First-principles data

## Cs2SiOS2 (#12)
r²SCAN+rVV10 results
ΔE_f: -1.79 eV atom⁻¹

## PdLi2Se2 (#36)
r²SCAN+rVV10 results
magnetic moment: 0.00 μB per atom

## HgIF (#160)
r²SCAN+rVV10 results
volume per atom: 25.8 Å3/atom

## lithium thiophosphate (#8)
DFT-r2SCAN results
volume per atom: 19.9 Å3/atom

## Na2Te (Fm-3m)
r²SCAN+rVV10 results
dn_avg/dP: 5.20 10⁻³ per GPa
largest stress-optical coefficient: 10.34 per TPa
maximum acousto-optic figure of merit M_2 for longitudinal waves: 1.35 10⁻¹⁵ s³/kg
maximum n⁷p²/(ρv) for Brillouin scattering: 34.0 10⁻⁹ m² s/kg

## Zr2AuH2 (I4/mmm)
DFT-r2SCAN results
ρ: 9.40 g/cc
energy relative to competing phases: 47 meV/atom
DOS at E_F: 0.58 per eV per atom

## InTeBr (P21/c)
r²SCAN+rVV10 results
ρ: 5.14 g/cc
energy relative to competing phases: -10 meV/atom
E_coh: 2.90 eV atom⁻¹

## α-magnesium hydride (#136)
DFT-r2SCAN results
ρ: 1.45 g/cc
energy relative to competing phases: -265 meV/atom
E_coh: 2.39 eV atom⁻¹
measured: density = 1.45 g/cm³ (tetragonal, 298 K), cohesive energy = 658.3 kJ/mol, or 2.274 eV per atom (enthalpy of atomisation at 298 K)